First-principles data

- ZnHfRuO6 (space group P212121): r2SCAN+rVV10 formation energy -2.00 eV/atom
- Bi2FeTe5 (space group P-1): r2SCAN+rVV10 formation energy -0.15 eV/atom
- Li2Be4In5Al5Si8N24 (space group P1): hybrid DFT (HSE06) formation energy -1.00 eV/atom
- NO2 (space group Pnma): rev-vdW-DF2 formation energy -0.20 eV/atom
- GeTa2Te6 (space group P-1): r2SCAN+rVV10 formation energy -0.30 eV/atom
- Th2Mn3Ni7 (space group P-62m): DFT (r2SCAN) formation energy -0.30 eV/atom
- B1 BaO: DFT (r2SCAN) formation energy -2.76 eV/atom; vs measured: formation enthalpy = -133 kcal/mol (298 K)
- Cr3CAs (space group Cmcm): DFT (r2SCAN) formation energy -0.11 eV/atom